Computed values

DFT-HSE06 predicts that Au on C's site in 4H-SiC in P63mc (on the 2b site with 4 Si neighbours at a mean 1.88 Å) has a shortest Au–Si separation, defect charge 0 of 2.23 angstrom, a displacement of Au from the lattice site in charge state 0 of 0.13 angstrom, a shortest Au–Si separation, defect charge -1 of 2.22 angstrom and a displacement of Au from the lattice site in charge state -1 of 0.11 angstrom.
DFT-r2SCAN predicts that interstitial Au in GeSi3 in P-4m2 (an ordered alloy) has a shortest Au–Si separation, defect charge +1 of 2.41 angstrom and a shortest Au–Si separation, defect charge -1 of 2.30 angstrom.
DD-RSH-CAM predicts that the Auᵢ defect in sinoite (Si₂ON₂) (remark: this charge state isn't settled) has a shortest Au–Si separation, defect charge -3 of 2.57 angstrom.